{"compound": "InAl2As3", "space_group": "Imm2", "method": "DFT (PBEsol)", "average volume per atom [A^3/atom]": 25}